Hf3N2 (Immm), partner: GaN(10-10), face: (0 0 1) | r2SCAN+rVV10 | work of adhesion Wad on GaN(10−10) (r2SCAN+rVV10): 2.65 J/m² | γ_int with GaN(10−10) (r2SCAN+rVV10): 1.43 J/m²
ZnS(111)B (F-43m) covered by Cu(111) (Fm-3m), lattice match 4 | r2SCAN+rVV10 with HSE06 band edges (remark: this method failed a lab check: a barrier's change between two metals on one substrate) | Schottky barrier to the conduction band: 1.62 eV | Schottky barrier to the valence band: 1.78 eV [experiment: Cu on ZnS: Schottky barrier for electrons = 1.75 eV (300 K, n-type)]
SrSnO3(010) (Pnma) deposited on BaZrO3(100) (Pm-3m) | r2SCAN+rVV10 with HSE06 band edges | valence band step from BaZrO3 to SrSnO3: -0.350 eV | conduction band step from BaZrO3 to SrSnO3: -1.46 eV
P42/mnm TiO2(100) on R3m KBrO3(11-20) | r2SCAN+rVV10 | ideal work of separation (W_sep): 0.564 J/m² | shortest nearest-neighbour distance across the interface: 2.16 Å | interfacial dipole: 2.17 eV
AlN(11-20) (P63mc) deposited on SnNb2O6(100) (C2/c) | r2SCAN+rVV10 with HSE06 band edges | valence band step from SnNb2O6 to AlN: -0.0705 eV | conduction band step from SnNb2O6 to AlN: 3.09 eV
NaBr(100) (Fm-3m) covered by Sr2Nb5O9(001) (P4/mmm) | r2SCAN+rVV10 (remark: this method failed a lab check: work of separation) | ideal work of separation (W_sep): 0.991 J/m²
B4C(010) (Cm) covered by Ru(10-11) (P63/mmc) | r2SCAN+rVV10 | shortest nearest-neighbour distance across the interface: 1.98 Å | interfacial dipole: 0.463 eV
ZrO2(100) (P42/nmc) deposited on Ba2ZrS4(001) (I4/mmm), lattice match 2 | r2SCAN+rVV10 with HSE06 band edges | valence band step from Ba2ZrS4 to ZrO2: -1.88 eV | conduction band step from Ba2ZrS4 to ZrO2: 2.45 eV